Computed values

According to PET-OMat-S (machine-learned potential), HfTiIr₄Zn₂ (I4̄m2) (-1.6% (001) biaxial strain) has an energy difference ΔE with respect to the unstrained lattice of 1.789 meV atom⁻¹ and a mean in-plane stress (negative in compression) of -0.829 GPa.
According to PET-OMat-S (machine-learned potential), Fe₂NiB (I4̄) (ε_[100] = +4.5%, uniaxial) has an energy difference ΔE with respect to the unstrained lattice of 5.358 meV atom⁻¹ and an axial stress under uniaxial loading (tensile positive) of 3.987 GPa.
At the SevenNet-0 (machine-learned potential) level, ordered Si₀.₅Ge₀.₃Sn₀.₂ (Cm) (ε_[001] = -1.5%, uniaxial) shows an energy difference ΔE with respect to the unstrained lattice of 1.082 meV atom⁻¹ and an axial stress under uniaxial loading (tensile positive) of -0.960 GPa.
At the SevenNet-l3i5 (machine-learned potential) level, HfRhCoGa (F4̄3m) (strained +3.6% in shear between [110] and [001]) shows an energy difference ΔE with respect to the unstrained lattice of 2.169 meV atom⁻¹ and a shear stress of 1.232 GPa.
According to MACE-MPA-0 (machine-learned potential), Fe3Ir8 (C2/m) (+1.12% shear strain between [001] and [010]) has an energy difference ΔE with respect to the unstrained lattice of 1.170 meV atom⁻¹ and a shear stress of 2.413 GPa.
According to rev-vdW-DF2, CdI2-type silicon(IV) sulfide (P3̄m1) (strained +2.25% in shear between [0001] and [11̄00]) has an energy difference ΔE with respect to the unstrained lattice of 0.305 meV atom⁻¹ and a shear stress of 0.224 GPa.
At the optB88-vdW level, ordered Zr₀.₅Ti₀.₅S₂ (P2/m) (+3% (100) biaxial strain, out-of-plane dimension fixed) shows an energy difference ΔE with respect to the unstrained lattice of 19.29 meV atom⁻¹ and a mean in-plane stress (negative in compression) of 4.532 GPa.
At the r²SCAN+rVV10 level, molybdic oxide-II (P2₁/m) (ε_[100] = +1.5%, uniaxial) shows an energy difference ΔE with respect to the unstrained lattice of 1.115 meV atom⁻¹ and an axial stress under uniaxial loading (tensile positive) of 2.073 GPa.
At the PET-MAD-S 1.6 (machine-learned potential) level, TiSn3S7Se (R3m) (-2% uniaxial strain along [0001]) shows an energy difference ΔE with respect to the unstrained lattice of 2.669 meV atom⁻¹ and an axial stress under uniaxial loading (tensile positive) of -1.817 GPa.
According to DFT-PBEsol, Pt₄Ag₃Sn (I4/mmm) (+2.4% (110) biaxial strain) has an energy difference ΔE with respect to the unstrained lattice of 14.70 meV atom⁻¹ and a mean in-plane stress (negative in compression) of 5.975 GPa.
According to DFT-r2SCAN, CaCu6As2 (P4/mmm) (+3.38% shear strain between [110] and [001]) (remark: doubtful: the k-mesh, or the interpolation on it, may be too coarse) has an energy difference ΔE with respect to the unstrained lattice of 0.400 meV atom⁻¹ and a shear stress of 0.445 GPa.
At the SevenNet-0 (machine-learned potential) level, SrAlGeH (P3m1) (-1% biaxial strain in the (10-10) plane) shows an energy difference ΔE with respect to the unstrained lattice of 0.788 meV atom⁻¹ and a mean in-plane stress (negative in compression) of -0.645 GPa.
At the DFT-PBEsol level, HgZn₃STe₃ (R3m) (+1.5% (0001) biaxial strain, out-of-plane dimension fixed) shows an energy difference ΔE with respect to the unstrained lattice of 3.883 meV atom⁻¹ and a mean in-plane stress (negative in compression) of 1.592 GPa.
According to DFT-r2SCAN, Ba₂Bi₂O₇ (C2/m) (-3.6% (010) biaxial strain) has an energy difference ΔE with respect to the unstrained lattice of 9.987 meV atom⁻¹ and a mean in-plane stress (negative in compression) of -1.991 GPa.
At the SevenNet-l3i5 (machine-learned potential) level, vanadium(II) selenide (P6₃/mmc) (ε_[11̄00] = +1.6%, uniaxial) (remark: not the ground state) shows an energy difference ΔE with respect to the unstrained lattice of 1.133 meV atom⁻¹ and an axial stress under uniaxial loading (tensile positive) of 1.304 GPa.
According to DFT-r2SCAN, Lu₃AlO₆ (Cmc2₁) (+2.4% (100) biaxial strain) has an energy difference ΔE with respect to the unstrained lattice of 13.90 meV atom⁻¹ and a mean in-plane stress (negative in compression) of 7.924 GPa.
At the MEAM (force field) level, MnNi₁₀ (C2/m) (ε_[010] = +3.6%, uniaxial) shows an energy difference ΔE with respect to the unstrained lattice of 6.465 meV atom⁻¹ and an axial stress under uniaxial loading (tensile positive) of 5.363 GPa.
At the MEAM (force field) level, V3Ni (Pm-3n) (+1.2% biaxial strain in the (001) plane) shows an energy difference ΔE with respect to the unstrained lattice of 3.756 meV atom⁻¹ and a mean in-plane stress (negative in compression) of 3.751 GPa.
At the r²SCAN+D3(BJ) level, a sheet of SnGeBi4Se8 (+2% biaxial strain in its plane) shows an energy difference ΔE with respect to the unstrained lattice of 5.105 meV atom⁻¹ and a mean in-plane stress (σ_xx + σ_yy)/2 (negative in compression) of 1.953 N/m.
At the SG4 level, InGa3Sb2As2 (P3m1) (+3.6% uniaxial strain along [1-100], other dimensions held) shows an energy difference ΔE with respect to the unstrained lattice of 9.394 meV atom⁻¹ and an axial stress under uniaxial loading (tensile positive) of 3.044 GPa.
According to SevenNet-l3i5+D3(BJ) (machine-learned potential), tetragonal strontium titanium oxide (I4/mcm) (+1.5% (110) biaxial strain) has an energy difference ΔE with respect to the unstrained lattice of 5.767 meV atom⁻¹ and a mean in-plane stress (negative in compression) of 5.014 GPa.
At the PET-OMAD-S+D3(BJ) (machine-learned potential) level, C₆H₄BBrO₂ (C2/c) (-2.25% (001) biaxial strain) shows an energy difference ΔE with respect to the unstrained lattice of 1.276 meV atom⁻¹ and a mean in-plane stress (negative in compression) of -0.933 GPa.
According to PET-MAD-S 1.6 (machine-learned potential), In₄AlN₄Sb (R3m) (+2% (0001) biaxial strain, out-of-plane dimension fixed) has an energy difference ΔE with respect to the unstrained lattice of 9.778 meV atom⁻¹ and a mean in-plane stress (negative in compression) of 4.287 GPa.
At the DFT (LDA) level, ilmenite cadmium metastannate (ε_[112̄0] = -1%, uniaxial) shows an energy difference ΔE with respect to the unstrained lattice of 0.692 meV atom⁻¹ and an axial stress under uniaxial loading (tensile positive) of -1.716 GPa.
At the r²SCAN+D3(BJ) level, C₉H₉NO₂ (P1̄) (+2.4% (001) biaxial strain) shows an energy difference ΔE with respect to the unstrained lattice of 0.729 meV atom⁻¹ and a mean in-plane stress (negative in compression) of 0.489 GPa.
According to DFT-r2SCAN, HgZn₄S₃Se₂ (Imm2) (-1.2% (100) biaxial strain) has an energy difference ΔE with respect to the unstrained lattice of 2.563 meV atom⁻¹ and a mean in-plane stress (negative in compression) of -1.480 GPa.
At the DFT (LDA) level, MgPbSnTe₃ (P3m1) (ε_[0001] = +3%, uniaxial) shows an energy difference ΔE with respect to the unstrained lattice of 3.960 meV atom⁻¹ and an axial stress under uniaxial loading (tensile positive) of 1.544 GPa.
At the DFT-PBEsol level, CuNbO3 (C2/m) (+1.5% uniaxial strain along [100]) shows an energy difference ΔE with respect to the unstrained lattice of 0.476 meV atom⁻¹ and an axial stress under uniaxial loading (tensile positive) of 1.054 GPa.
At the DFT-PBEsol level, In₅AlAs₄Sb₂ (Pmm2) (strained +1.8% in shear between [010] and [100]) shows an energy difference ΔE with respect to the unstrained lattice of 0.473 meV atom⁻¹ and a shear stress of 0.293 GPa.
According to MACE-MPA-0 (machine-learned potential), TaV₂Rh₃Ni₆ (C2/m) (+1.5% (100) biaxial strain) has an energy difference ΔE with respect to the unstrained lattice of 7.751 meV atom⁻¹ and a mean in-plane stress (negative in compression) of 6.365 GPa.
At the PET-OMat-S (machine-learned potential) level, Sc3S4 (C2/m) (-2.25% biaxial strain in the (010) plane) shows an energy difference ΔE with respect to the unstrained lattice of 9.633 meV atom⁻¹ and a mean in-plane stress (negative in compression) of -3.508 GPa.
According to DFT-PBEsol, Rb₂SrSn₂S₄ (C2/m) (+2% (001) biaxial strain, out-of-plane dimension fixed) has an energy difference ΔE with respect to the unstrained lattice of 4.263 meV atom⁻¹ and a mean in-plane stress (negative in compression) of 1.163 GPa.